* rhombohedral YbRbS₂ [R3̄m]: r²SCAN+rVV10 elastic stiffness constant C11 87.6 GPa, elastic stiffness constant C12 23.4 GPa, elastic stiffness constant C13 28.7 GPa, elastic stiffness constant C33 84.0 GPa, elastic stiffness constant C44 28.5 GPa, elastic stiffness constant C14 11.5 GPa
* tetragonal Al₁₅Ga₄AuLa₅ [I4mm]: r2SCAN wavelength of the reflectance dip 470 nm, reflectivity at the dip wavelength 56 %
* monoclinic PtK₂F₈ [C2/m]: r2SCAN Pt-projected spin moment magnitude from a calculation with spin-orbit coupling 0.27 μB
* orthorhombic TiZn₂ON₂ [Cmc2₁]: r2SCAN hydrostatic bulk modulus 129 GPa
* orthorhombic NbLa₃O₇ [Cmcm]: r2SCAN ratio of bulk modulus to shear modulus 1.84, longitudinal sound velocity 5.96 km/s, transverse speed of sound 3.35 km/s, average sound velocity 3.72 km/s, ΘD 450 K, amorphous limit of the lattice thermal conductivity 1.2 W/mK
* cubic AuYb [Pm3̄m]: r2SCAN nearest-neighbour bond length d(Yb–Au) 3.08 Å
* monoclinic NbGaCa₄O₈ [P2₁/c]: r2SCAN ⟨q_Bader⟩(Ca) 1.59 e, ⟨q_Bader⟩(Ga) 1.86 e, ⟨q_Bader⟩(Nb) 2.82 e, ⟨q_Bader⟩(O) -1.38 e
* rhombohedral MgGeB₂O₆ [R3̄]: r²SCAN shifted to the HSE06 gap static index of refraction (electronic only) 1.74, optical dielectric constant 3.02, n at 589 nm 1.75, long-wavelength refractive-index anisotropy 0.082, Δn(589 nm) 0.085, Abbe value 74
* monoclinic Cd₂TlKCl₆ [C2/c]: r²SCAN+rVV10 nearest-neighbour bond length d(Cd–Cl) 2.47 Å, nearest-neighbour bond length d(Tl–Cl) 3.09 Å, nearest-neighbour bond length d(K–Cl) 3.10 Å
* LiMnPO4 [Pnma]: r²SCAN+U mean Bader basin volume V_Bader of Li 3.1 Å^3, mean Bader basin volume V_Bader of Mn 10.4 Å^3, mean Bader basin volume V_Bader of P 2.8 Å^3, mean Bader basin volume V_Bader of O 14.7 Å^3
* monoclinic Ti₂Sc₄N₃S₃ [C2/c]: r2SCAN electric field gradient Vzz at Ti 2.06 ×10²¹ V/m², titanium electric field gradient (EFG) asymmetry parameter 0.25, abs(CQ) for Ti 12.3 MHz, highest ν_NQR(Ti) 2.61 MHz
* monoclinic NbRhBaO₆ [C2]: HSE06 computed Eg 1.9 eV
* monoclinic Ni₈SbAs₂ [C2/m]: r2SCAN ε″ (interband, 0.5 eV) 65, ε″ (interband, 0.75 eV) 43, ε″ (interband, 1 eV) 39, ε″ (interband, 1.25 eV) 34, ε″ (interband, 1.5 eV) 28, ε″ (interband, 2 eV) 19
* tetragonal BaWO₄ (barium tungstate) [I4₁/amd]: HSE06 computed Eg 6.1 eV
* orthorhombic Co₂ScCP [Cmcm]: HSE06 computed Eg 0.0 eV
* trigonal Ru₂PtO₆ [P3̄m1]: HSE06 computed Eg 1.4 eV